C₃HClS₃ (space group P2₁/c) by r2SCAN+rVV10 shifted to the HSE06 gap -> RI (long-wavelength limit) 2.12, electronic dielectric constant 4.49, refractive index at a wavelength of 589 nm 2.26, double refraction at long wavelengths 0.489, optical anisotropy Δn (589 nm) 0.593, νd 8.4
Cs₂UO₂(P₂O₇) (space group Pmmn) by r2SCAN -> minimum phosphorus–oxygen bond distance d_min 1.48 Å, minimum uranium–oxygen bond distance d_min 1.79 Å, minimum cesium–oxygen bond distance d_min 3.04 Å
La2PdPt3Zn4 (space group P-4m2) by r2SCAN -> average QTAIM atomic volume of La 21.4 Å³, average QTAIM atomic volume of Pd 19.6 Å³, average QTAIM atomic volume of Pt 24.9 Å³, average QTAIM atomic volume of Zn 13.7 Å³
Ga2Se2S (space group Imm2) by HSE06 -> theoretical direct band gap 2.48 eV, bandgap calculated with spin–orbit coupling (SOC) 2.45 eV
Sc₃AgC (space group Pm3̄m) by r2SCAN -> Bader partial charge averaged over Sc sites 1.55 e, Bader partial charge averaged over Ag sites -2.27 e, Bader partial charge averaged over C sites -2.40 e
Pd3Se4 (space group C2/m) by r2SCAN -> volume 20 A^3/atom
AlRuF₆ (space group R3̄) by HSE06 -> theoretical direct band gap 2.87 eV
Fr₂CaBr₄ (space group I4/mmm) by r2SCAN+rVV10 -> minimum calcium–bromine bond distance d_min 2.82 Å, minimum francium–bromine bond distance d_min 3.63 Å
La₂RhPt₃P₄ (space group P4̄m2) by r2SCAN -> DOS at EF with SOC 0.39 per eV per atom, spin-orbit-corrected cohesive energy E_coh 5.34 eV per atom
WMoMn₂P₄ (space group P6̄m2) by r2SCAN -> real dielectric function ε1(633 nm) 11, ε2 at 633 nm 21
NiZn2Ga (space group P63/mmc) by r2SCAN -> size of the Zn NMR quadrupolar coupling CQ 7.40 MHz, max. NQR freq. (Zn) 2.22 MHz, principal EFG component Vzz at the Ga site 14.3 ×10²¹ V/m², Ga-site field-gradient asymmetry parameter 0.00, size of the Ga NMR quadrupolar coupling CQ 59.2 MHz, max. NQR freq. (Ga) 29.6 MHz
LaFe₉Si₄ (space group I4/mcm) by r2SCAN -> minimum Fe–Fe interatomic distance 2.42 Å, minimum iron–silicon bond distance d_min 2.45 Å, minimum lanthanum–silicon bond distance d_min 3.33 Å
Bi₂WO₆ (space group P4₂/mnm) by r2SCAN -> hole effective mass in the ab plane 1.9 mₑ, hole effective mass along the c axis 0.22 mₑ
Ba₃Sb₄ (space group Fdd2) by r2SCAN+rVV10 -> theoretical band gap Eg 0.6 eV
Zr₂Ta₃Mo (space group R3̄m) by r2SCAN -> perceptual lightness L* 82, CIELAB red-green coordinate a* -2, b* (CIELAB color) -1, CIE 1976 a,b chroma 2
Ba₃Sr₅Cu₄Co₄O₂₄ (space group Cm) by r2SCAN+U -> Bader partial charge averaged over Ba sites 1.59 e, Bader partial charge averaged over Sr sites 1.64 e, Bader partial charge averaged over Cu sites 1.41 e, Bader partial charge averaged over Co sites 1.73 e, Bader partial charge averaged over O sites -1.06 e
Pb₂NdAl₃O₈ (space group Pn3̄m) by r2SCAN -> average QTAIM atomic volume of Pb 25.6 Å³, average QTAIM atomic volume of Nd 16.5 Å³, average QTAIM atomic volume of Al 3.5 Å³, average QTAIM atomic volume of O 17.4 Å³
NZP-type RbTi₂(PO₄)₃ by r2SCAN -> elastic stiffness C11 178 GPa, elastic stiffness C12 72.7 GPa, elastic stiffness C13 109 GPa, elastic stiffness C33 241 GPa, elastic stiffness C44 85.8 GPa, elastic stiffness C14 -11.7 GPa
α-Na2S2 (space group P-62m) by r2SCAN shifted to the HSE06 gap -> theoretical optical absorption onset relative to Eg 2.51 eV, E_onset (direct absorption, α = 10/μm) 5.38 eV, α_dir(589 nm) 0.00 per μm, limiting efficiency of a 0.5-micrometre-thick solar cell based on the direct absorption spectrum 1.6 %
CsTiAt3 (space group P63/mmc) by r2SCAN+rVV10 shifted to the HSE06 gap -> refractive index perpendicular to the c axis at 589 nm 2.15, refractive index nc at 589 nm 2.21
LaHg2 (space group P6/mmm) by r2SCAN -> perceptual lightness L* 81, CIELAB red-green coordinate a* 3, b* (CIELAB color) 14, CIE 1976 a,b chroma 14
SrMgRhGe₂ (space group I4̄m2) by r2SCAN -> minimum magnesium–germanium bond distance d_min 2.59 Å, minimum rhodium–germanium bond distance d_min 2.59 Å, minimum strontium–germanium bond distance d_min 3.29 Å
Ho5Au2Bi (space group I4/mcm) by r2SCAN -> volume 26 A^3/atom
Ca₂BeSi₂O₇ (space group P4̄2₁m) by r2SCAN -> Pugh's ratio B/G 1.77, longitudinal sound velocity 8.14 km/s, transverse sound velocity 4.62 km/s, average sound speed v_avg 5.14 km/s, Debye temperature θD 680 K, theoretical minimum κL 1.9 W m⁻¹ K⁻¹